Simulation summary

Ba7Ir12B12 in R-3m | DFT-r2SCAN | R(450 nm): 41 % | R(550 nm): 41 % | R(633 nm): 41 % | R(650 nm): 40 %
YScAu4Al2 in R-3m | DFT-r2SCAN | R(450 nm): 50 % | R(550 nm): 58 % | R(633 nm): 63 % | R(650 nm): 64 %
La2Zn2Si in C2/m | DFT-r2SCAN | R(450 nm): 48 % | R(550 nm): 52 % | R(633 nm): 51 % | R(650 nm): 51 %
Sr2ZnSbO6 in I4/m | DFT-r2SCAN | R(450 nm): 4 % | R(550 nm): 2 % | R(633 nm): 2 % | R(650 nm): 4 %
LaYNi2Ga2 in P-3m1 | DFT-r2SCAN | R(450 nm): 48 % | R(550 nm): 51 % | R(633 nm): 59 % | R(650 nm): 59 %
La2Ni4ZnSb3 in P-4m2 | DFT-r2SCAN | R(450 nm): 39 % | R(550 nm): 46 % | R(633 nm): 44 % | R(650 nm): 44 %
Cu3ZnGe in R-3m | DFT-r2SCAN | R(450 nm): 64 % | R(550 nm): 71 % | R(633 nm): 76 % | R(650 nm): 77 %
Sr2PdSn6 in Amm2 | DFT-r2SCAN | R(450 nm): 51 % | R(550 nm): 56 % | R(633 nm): 59 % | R(650 nm): 60 %